Simulation summary

When Ta$_{3}$VO$_{10}$ (#38) is calculated with PBE+U (remark: doubtful), the m$_{h}$* (harmonic average over directions) is 3.545 m0.
We ran DFT (PBEsol) on MgZn$_{6}$O$_{7}$ (#12) (remark: doubtful) and found that its m$_{h}$* (harmonic average over directions) is 0.870 m0.
When BeLu2P2S (P-6m2) is calculated with DFT (PBEsol), the m$_{h}$* (harmonic average over directions) is 0.376 m0.
We ran DFT (PBE) on paraelectric lithium niobate (8 GPa) (remark: doubtful) and found that its m$_{h}$* (harmonic average over directions) is 1.665 m0.
We ran r2SCAN meta-GGA on BaSr$_{2}$Ti$_{3}$O$_{9}$ (#164) (ε$_{biax}$ = +2.25% in the (0001) plane) (remark: doubtful: the result may have an error that comes from the set-up or the analysis) and found that its m$_{h}$* (harmonic average over directions) is 1.257 m0.
We ran DFT (PBEsol) on GaAlP2 (Pmc21) and found that its m$_{h}$* (harmonic average over directions) is 0.343 m0.
We ran PBE+D3(BJ) on Zn$_{2}$AsI (#160) and found that its m$_{h}$* (harmonic average over directions) is 0.129 m0.
When Sn$_{2}$ScTaO$_{6}$ (#123) is calculated with DFT-LDA (remark: doubtful), the m$_{h}$* (harmonic average over directions) is 0.387 m0.
When RbLaHfZrO6 (Cm) (+3% shear strain between [010] and [001]) is calculated with DFT (PBE), the m$_{h}$* (harmonic average over directions) is 1.415 m0, the E$_{strain}$ is 3.020 meV atom⁻¹ and the shear component of the stress tensor is 2.231 GPa.
When alpha-alumina is calculated with LAK (remark: doubtful), the m$_{h}$* (harmonic average over directions) is 1.291 m0.
When ScCu$_{2}$GaO$_{4}$ (#164) (3 GPa) is calculated with r2SCAN meta-GGA (remark: doubtful), the m$_{h}$* (harmonic average over directions) is 1.867 m0.
We ran PBE+D3 on silver selenide (Ag$_{2}$Se) (#224) (remark: doubtful) and found that its m$_{h}$* (harmonic average over directions) is 0.767 m0, its second-order elastic constant C$_{11}$ is 44.86 GPa, its second-order elastic constant C$_{12}$ is 45.12 GPa and its second-order elastic constant C$_{44}$ is -1.07 GPa. In experiments on Ag2Se (P212121), the hole mass is 0.54 m_e.